DFT results

compound, space group, case, theory, result
tetragonal RbLaTiO4, I4mm, -2.4% biaxial (100) strain at constant perpendicular cell length, PBEsol, E_strain 10.47 meV per atom; half-trace of the in-plane stress tensor (compression negative) -4.245 GPa
In4Se3S, Pm-3m, +1.5% uniaxial strain along [111], PET-OMat-S (machine-learned potential), E_strain 0.777 meV per atom; uniaxial stress σ (positive in tension) 0.677 GPa
rhombohedral aluminum(III) oxide, R-3, -1% uniaxial deformation along [0001], MACE-MPA-0+D3(BJ) (machine-learned potential), E_strain 0.834 meV per atom; uniaxial stress σ (positive in tension) -2.987 GPa
Ti2PdZn, P4/mmm, -3% biaxial strain in the (001) plane, PET-OMAD-S (machine-learned potential), E_strain 3.199 meV per atom; half-trace of the in-plane stress tensor (compression negative) -0.919 GPa